Calculated properties

formula; case; functional; remark; result
amorphous HfO2 with 6.7 OH/nm²; "HfCl4 adsorbed on a full inhibitor layer of benzoic acid (bound by PhCOOH + OH* → C7H5O2* + H2O; 5.0 per nm²), less one molecule per cell,, cell footprint 1.19 nm²"; transition-state theory on ωB97M-V//r2SCAN+rVV10; "not checked against measurements; one patch of a glass that a learned potential made; with estimated vibrations"; "Arrhenius activation energy of molecular desorption (250 °C) 0.54 eV; log10 of the rate constant of molecular desorption in s⁻¹ (150 °C) 10.0; log10 of the rate constant of molecular desorption in s⁻¹ (250 °C) 11.3; log10 of the rate constant of molecular desorption in s⁻¹ (350 °C) 12.1"
β-Si3N4(0001) with 6.0 OH and 6.0 NH per nm², carrying the product of O-H* + Ru(acac)2(CO)2 → O-Ru(acac)(CO)2* + Hacac; H2 adsorbed, cell footprint 1.50 nm²; transition-state theory on HSE06-D3(BJ)//r2SCAN+rVV10; "not checked against measurements; the precursor's own reaction is doubtful; the slab has a lower form"; "Arrhenius activation energy of molecular desorption (250 °C) 0.38 eV; log10 of the rate constant of molecular desorption in s⁻¹ (150 °C) 10.9; log10 of the rate constant of molecular desorption in s⁻¹ (250 °C) 11.8; log10 of the rate constant of molecular desorption in s⁻¹ (350 °C) 12.4; log10 of the rate constant of molecular desorption in s⁻¹ (450 °C) 12.8"
amorphous Al2O3 with a surface F density of 7.2 nm⁻²; bis(cyclopentadienyl)ruthenium adsorbed, cell footprint 1.11 nm²; transition-state theory on rev-vdW-DF2//r2SCAN+rVV10; "not checked against measurements; one patch of a glass that a learned potential made; the slab has a lower form"; "Arrhenius activation energy of molecular desorption (250 °C) 0.78 eV; log10 of the rate constant of molecular desorption in s⁻¹ (150 °C) 7.3; log10 of the rate constant of molecular desorption in s⁻¹ (250 °C) 9.1; log10 of the rate constant of molecular desorption in s⁻¹ (350 °C) 10.3; log10 of the rate constant of molecular desorption in s⁻¹ (450 °C) 11.1"
O-precovered W(110) (θ = 0.5 ML, threefold hollows, 2×1 structure); "bis(ethylcyclopentadienyl)ruthenium adsorbed on a full inhibitor layer of (dimethylamino)trimethylsilane (bound by SiMe3(NMe2) → SiC3H9* + C2H6N*; 1.2 per nm²), cell footprint 1.70 nm²"; transition-state theory on rev-vdW-DF2//r2SCAN+rVV10; "not checked against measurements; with estimated vibrations"; "Arrhenius activation energy of molecular desorption (250 °C) 0.83 eV; log10 of the rate constant of molecular desorption in s⁻¹ (150 °C) 8.4; log10 of the rate constant of molecular desorption in s⁻¹ (250 °C) 10.3; log10 of the rate constant of molecular desorption in s⁻¹ (350 °C) 11.6"
clean Cu(111); "H2 adsorbed on a full inhibitor layer of butyl(dimethylamino)dimethylsilane (bound by SiMe2(nBu)(NMe2) → SiC8H20N* + ½ H2; 1.3 per nm²), cell footprint 1.48 nm²"; transition-state theory on optB88-vdW//r2SCAN+rVV10; r2SCAN+rVV10 missed its lab check on layers' densities and losses; "Arrhenius activation energy of molecular desorption (250 °C) 0.03 eV; log10 of the rate constant of molecular desorption in s⁻¹ (150 °C) 12.3; log10 of the rate constant of molecular desorption in s⁻¹ (250 °C) 12.4; log10 of the rate constant of molecular desorption in s⁻¹ (350 °C) 12.4; log10 of the rate constant of molecular desorption in s⁻¹ (450 °C) 12.4"
(2×2) oxygen-covered Ru(0001) surface (¼ ML in threefold hcp sites); "MoO2Cl2 adsorbed on a full inhibitor layer of aniline (bound by aniline → C6H6N* + ½ H2; 4.0 per nm²), less one molecule per cell,, cell footprint 1.76 nm²"; transition-state theory on r2SCAN+rVV10; "not checked against measurements; with estimated vibrations"; "Arrhenius activation energy of molecular desorption (400 °C) 1.96 eV; log10 of the prefactor of molecular desorption in s⁻¹ (400 °C) 17.2; log10 of the rate constant of molecular desorption in s⁻¹ (250 °C) -1.7; log10 of the rate constant of molecular desorption in s⁻¹ (400 °C) 2.5; log10 of the rate constant of molecular desorption in s⁻¹ (550 °C) 5.2"
amorphous Ta2O5 with 4.7 OH per nm², carrying the product of O-H* + MoOCl4 → O-MoOCl3* + HCl; H2 adsorbed, 1.27 nm² cell; transition-state theory on optB88-vdW//r2SCAN+rVV10; "not checked against measurements; one patch of a glass that a learned potential made; the precursor's own reaction is doubtful; the slab has a lower form"; "Arrhenius activation energy of molecular desorption (250 °C) 0.01 eV; log10 of the rate constant of molecular desorption in s⁻¹ (150 °C) 12.8; log10 of the rate constant of molecular desorption in s⁻¹ (250 °C) 12.8; log10 of the rate constant of molecular desorption in s⁻¹ (350 °C) 12.8; log10 of the rate constant of molecular desorption in s⁻¹ (450 °C) 12.8"
clean Ir(111); "MoCl5 adsorbed on a full inhibitor layer of (dimethylamino)trimethylsilane (bound by SiMe3(NMe2) → SiC5H14N* + ½ H2; 1.9 per nm²), less one molecule per cell,, cell footprint 1.59 nm²"; transition-state theory on rev-vdW-DF2//r2SCAN+rVV10; "not checked against measurements; with estimated vibrations"; "Arrhenius activation energy of molecular desorption (400 °C) 3.61 eV; log10 of the rate constant of molecular desorption in s⁻¹ (250 °C) -15.7; log10 of the rate constant of molecular desorption in s⁻¹ (400 °C) -7.9; log10 of the rate constant of molecular desorption in s⁻¹ (550 °C) -3.0"
bare Co(0001); dicobalt hexacarbonyl tert-butylacetylene adsorbed, 1.47 nm² cell; transition-state theory on r2SCAN+rVV10; -; "Arrhenius activation energy of molecular desorption (250 °C) 4.70 eV; log10 of the prefactor of molecular desorption in s⁻¹ (250 °C) 21.4; log10 of the rate constant of molecular desorption in s⁻¹ (150 °C) -34.6; log10 of the rate constant of molecular desorption in s⁻¹ (250 °C) -23.8; log10 of the rate constant of molecular desorption in s⁻¹ (350 °C) -16.6; log10 of the rate constant of molecular desorption in s⁻¹ (450 °C) -11.4"
bare NiSi(010), in the setting Pnma, whose b is the shortest axis; "bis(ethylcyclopentadienyl)ruthenium adsorbed on a full inhibitor layer of aniline (bound by aniline → C6H6N* + H*; 2.7 per nm²), less one molecule per cell,, 1.13 nm² cell"; transition-state theory on r2SCAN+rVV10; "not checked against measurements; crowded by its periodic images; the slab has a lower form; with estimated vibrations"; "Arrhenius activation energy of molecular desorption (250 °C) 1.14 eV; log10 of the prefactor of molecular desorption in s⁻¹ (250 °C) 18.2; log10 of the rate constant of molecular desorption in s⁻¹ (150 °C) 4.7; log10 of the rate constant of molecular desorption in s⁻¹ (250 °C) 7.3; log10 of the rate constant of molecular desorption in s⁻¹ (350 °C) 9.0"
bare c-TaN(100) (distorted); "MoCl5 adsorbed on a full inhibitor layer of (dimethylamino)trimethylsilane (bound by SiMe3(NMe2) → SiC5H14N* + ½ H2; 1.9 per nm²), cell footprint 1.54 nm²"; transition-state theory on r2SCAN+rVV10; "not checked against measurements; its electronic state is in doubt; the ideal slab's distortion is peculiar to this cell; with estimated vibrations"; "Arrhenius activation energy of molecular desorption (400 °C) 6.52 eV; log10 of the prefactor of molecular desorption in s⁻¹ (400 °C) 19.6; log10 of the rate constant of molecular desorption in s⁻¹ (250 °C) -43.2; log10 of the rate constant of molecular desorption in s⁻¹ (400 °C) -29.2; log10 of the rate constant of molecular desorption in s⁻¹ (550 °C) -20.3"
bare C54-TiSi2(001); "H2O adsorbed on a full inhibitor layer of trimethoxy(propyl)silane (bound by Si(nPr)(OMe)3 → SiC5H13O2* + CH3O*; 1.3 per nm²), 1.57 nm² cell"; transition-state theory on r2SCAN+rVV10; "this method missed its lab check on layers' densities and losses; the slab has a lower form"; "Arrhenius activation energy of molecular desorption (250 °C) 0.81 eV; log10 of the prefactor of molecular desorption in s⁻¹ (250 °C) 15.8; log10 of the rate constant of molecular desorption in s⁻¹ (150 °C) 6.1; log10 of the rate constant of molecular desorption in s⁻¹ (250 °C) 7.9; log10 of the rate constant of molecular desorption in s⁻¹ (350 °C) 9.2; log10 of the rate constant of molecular desorption in s⁻¹ (450 °C) 10.1"
OH-terminated α-cristobalite SiO2(101) (single silanols, 4.9 OH/nm²); (1-ethyl-1,4-cyclohexadiene)(ethylbenzene)ruthenium adsorbed, cell footprint 1.63 nm²; transition-state theory on HSE06-D3(BJ)//r2SCAN+rVV10; not checked against measurements; "Arrhenius activation energy of molecular desorption (250 °C) 0.94 eV; log10 of the rate constant of molecular desorption in s⁻¹ (150 °C) 7.5; log10 of the rate constant of molecular desorption in s⁻¹ (250 °C) 9.6; log10 of the rate constant of molecular desorption in s⁻¹ (350 °C) 11.1; log10 of the rate constant of molecular desorption in s⁻¹ (450 °C) 12.1"
AlN(0001), with NH2 on three in four of the top Al atoms and NH3 on the rest, carrying the product of N-H* + Ru(EtCp)(dmpd) → N-Ru(EtCp)* + Hdmpd; H2 adsorbed, cell footprint 1.00 nm²; transition-state theory on HSE06-D3(BJ)//r2SCAN+rVV10; "not checked against measurements; the polar slab has an unscreened field; the precursor's own reaction is doubtful"; "Arrhenius activation energy of molecular desorption (250 °C) 0.05 eV; log10 of the rate constant of molecular desorption in s⁻¹ (150 °C) 11.4; log10 of the rate constant of molecular desorption in s⁻¹ (250 °C) 11.5; log10 of the rate constant of molecular desorption in s⁻¹ (350 °C) 11.6; log10 of the rate constant of molecular desorption in s⁻¹ (450 °C) 11.6"
wurtzite CoO(0001) with 5.7 bridging OH per nm² (a model of cobalt's native oxide), carrying the product of Ru(EtCp)2 → C14H17Ru* + H* (by C-H scission, and then H2O leaves to the gas, taking the surface's OH with it); H2 adsorbed, 1.40 nm² cell; transition-state theory on rev-vdW-DF2//r2SCAN+rVV10; "not checked against measurements; the precursor's own reaction is doubtful; this method nearly closes the oxide's gap"; "Arrhenius activation energy of molecular desorption (250 °C) 0.01 eV; log10 of the rate constant of molecular desorption in s⁻¹ (150 °C) 12.6; log10 of the rate constant of molecular desorption in s⁻¹ (250 °C) 12.6; log10 of the rate constant of molecular desorption in s⁻¹ (350 °C) 12.6; log10 of the rate constant of molecular desorption in s⁻¹ (450 °C) 12.6"
model native oxide of Mo: a-MoO3, 4.1 OH nm⁻²; "HfCl4 adsorbed on a full inhibitor layer of ethanol (bound by EtOH + OH* → C2H5O* + H2O; 3.4 per nm²), cell footprint 1.46 nm²"; transition-state theory on HSE06-D3(BJ)//r2SCAN+rVV10; "not checked against measurements; one patch of a glass that a learned potential made; with estimated vibrations"; "Arrhenius activation energy of molecular desorption (250 °C) 1.66 eV; log10 of the rate constant of molecular desorption in s⁻¹ (150 °C) -2.0; log10 of the rate constant of molecular desorption in s⁻¹ (250 °C) 1.8; log10 of the rate constant of molecular desorption in s⁻¹ (350 °C) 4.4"
clean (110)-oriented NiAl surface; (cyclopentadienyl)tris(dimethylamido)hafnium adsorbed, cell footprint 0.92 nm²; transition-state theory on r2SCAN+rVV10; "not checked against measurements; crowded by its periodic images"; "Arrhenius activation energy of molecular desorption (250 °C) 1.30 eV; log10 of the prefactor of molecular desorption in s⁻¹ (250 °C) 23.3; log10 of the rate constant of molecular desorption in s⁻¹ (150 °C) 7.8; log10 of the rate constant of molecular desorption in s⁻¹ (250 °C) 10.8; log10 of the rate constant of molecular desorption in s⁻¹ (350 °C) 12.8"
(OH + H)/Si(100)-(2×1) (1 OH and 1 H per dimer, all OH on the same side of the row); methoxo(methyl)bis(methylcyclopentadienyl)hafnium adsorbed, cell footprint 1.18 nm²; transition-state theory on optB88-vdW//r2SCAN+rVV10; not checked against measurements; "Arrhenius activation energy of molecular desorption (250 °C) 1.12 eV; log10 of the rate constant of molecular desorption in s⁻¹ (150 °C) 6.8; log10 of the rate constant of molecular desorption in s⁻¹ (250 °C) 9.4; log10 of the rate constant of molecular desorption in s⁻¹ (350 °C) 11.1; log10 of the rate constant of molecular desorption in s⁻¹ (450 °C) 12.3"
clean Mo(110); "MoF6 adsorbed on a full inhibitor layer of ethanol (bound by EtOH → C2H5O* + ½ H2; 5.9 per nm²), cell footprint 1.54 nm²"; transition-state theory on rev-vdW-DF2//r2SCAN+rVV10; "not checked against measurements; the adsorbed precursor is ionized, so this holds only at about one per cell; with estimated vibrations"; "Arrhenius activation energy of molecular desorption (400 °C) 1.83 eV; log10 of the rate constant of molecular desorption in s⁻¹ (250 °C) -2.4; log10 of the rate constant of molecular desorption in s⁻¹ (400 °C) 1.6; log10 of the rate constant of molecular desorption in s⁻¹ (550 °C) 4.1"
Cu2O(100) slab with 5.6 bridge-bonded OH per nm² (native Cu oxide model); "HfCl4 adsorbed on a full inhibitor layer of acetylacetone (enol) (bound by Hacac + OH* → C5H7O2* + H2O; 2.8 per nm²), less one molecule per cell,, cell footprint 1.43 nm²"; transition-state theory on optB88-vdW//r2SCAN+rVV10; "not checked against measurements; with estimated vibrations"; "Arrhenius activation energy of molecular desorption (250 °C) 1.87 eV; log10 of the rate constant of molecular desorption in s⁻¹ (150 °C) -5.2; log10 of the rate constant of molecular desorption in s⁻¹ (250 °C) -0.9; log10 of the rate constant of molecular desorption in s⁻¹ (350 °C) 2.0"
bare W-terminated WC(0001); tricarbonyl(trimethylenemethane)ruthenium adsorbed, cell footprint 0.88 nm²; transition-state theory on rev-vdW-DF2//r2SCAN+rVV10; "not checked against measurements; the adsorbed molecule has a nearly broken bond"; "Arrhenius activation energy of molecular desorption (250 °C) 6.00 eV; log10 of the rate constant of molecular desorption in s⁻¹ (150 °C) -51.1; log10 of the rate constant of molecular desorption in s⁻¹ (250 °C) -37.4; log10 of the rate constant of molecular desorption in s⁻¹ (350 °C) -28.1; log10 of the rate constant of molecular desorption in s⁻¹ (450 °C) -21.5"
clean (100)-oriented TiN surface; "tricarbonyl(trimethylenemethane)ruthenium adsorbed on a full inhibitor layer of 2,2,6,6-tetramethyl-3,5-heptanedione (enol) (bound by Hthd → C11H19O2* + ½ H2; 1.7 per nm²), less one molecule per cell,, cell footprint 1.78 nm²"; transition-state theory on rev-vdW-DF2//r2SCAN+rVV10; "not checked against measurements; its electronic state is in doubt; with estimated vibrations"; "Arrhenius activation energy of molecular desorption (250 °C) 0.99 eV; log10 of the rate constant of molecular desorption in s⁻¹ (150 °C) 7.9; log10 of the rate constant of molecular desorption in s⁻¹ (250 °C) 10.2; log10 of the rate constant of molecular desorption in s⁻¹ (350 °C) 11.7"
disordered RuO2 on Ru(0001) with an OH density of 3.8 nm⁻² (ruthenium native-oxide model); "tricarbonyl(trimethylenemethane)ruthenium adsorbed on a full inhibitor layer of butylphosphonic acid (bound by BuPO3H2 + OH* → PC4H10O3* + H2O; 3.8 per nm²), less one molecule per cell,, cell footprint 1.57 nm²"; transition-state theory on optB88-vdW//r2SCAN+rVV10; "not checked against measurements; its electronic state is in doubt; one patch of a glass that a learned potential made; the reference layer relaxed to a lower form; with estimated vibrations"; "Arrhenius activation energy of molecular desorption (250 °C) 0.66 eV; log10 of the rate constant of molecular desorption in s⁻¹ (150 °C) 9.6; log10 of the rate constant of molecular desorption in s⁻¹ (250 °C) 11.2; log10 of the rate constant of molecular desorption in s⁻¹ (350 °C) 12.2"
a-WO3 surface (4.1 OH nm⁻²) representing the native oxide of tungsten; "MoO2Cl2 adsorbed on a full inhibitor layer of 3-hexyne (bound by hexyne + H* → C6H11*; 2.7 per nm²), less one molecule per cell,, cell footprint 1.46 nm²"; transition-state theory on optB88-vdW//r2SCAN+rVV10; "not checked against measurements; one patch of a glass that a learned potential made; with estimated vibrations"; "Arrhenius activation energy of molecular desorption (400 °C) 0.57 eV; log10 of the rate constant of molecular desorption in s⁻¹ (250 °C) 10.9; log10 of the rate constant of molecular desorption in s⁻¹ (400 °C) 12.2; log10 of the rate constant of molecular desorption in s⁻¹ (550 °C) 12.9"
hydroxylated monoclinic ZrO2(-111), with 4.5 bridging OH per nm²; "tetrakis(dimethylamido)zirconium adsorbed on a full inhibitor layer of aniline (bound by aniline + OH* → C6H6N* + H2O; 2.3 per nm²), less one molecule per cell,, 1.33 nm² cell"; transition-state theory on HSE06-D3(BJ)//r2SCAN+rVV10; "not checked against measurements; with estimated vibrations"; "Arrhenius activation energy of molecular desorption (250 °C) 2.22 eV; log10 of the rate constant of molecular desorption in s⁻¹ (150 °C) -1.2; log10 of the rate constant of molecular desorption in s⁻¹ (250 °C) 3.9; log10 of the rate constant of molecular desorption in s⁻¹ (350 °C) 7.3"
Si0.5Ge0.5(100) surface with each dimer's Si bearing OH and its Ge bearing H, on alternate sides of the dimer row; HfCl4 adsorbed, cell footprint 1.22 nm²; transition-state theory on optB88-vdW//r2SCAN+rVV10; "not checked against measurements; one random arrangement of the alloy"; "Arrhenius activation energy of molecular desorption (250 °C) 1.11 eV; log10 of the rate constant of molecular desorption in s⁻¹ (150 °C) 3.9; log10 of the rate constant of molecular desorption in s⁻¹ (250 °C) 6.5; log10 of the rate constant of molecular desorption in s⁻¹ (350 °C) 8.2; log10 of the rate constant of molecular desorption in s⁻¹ (450 °C) 9.4"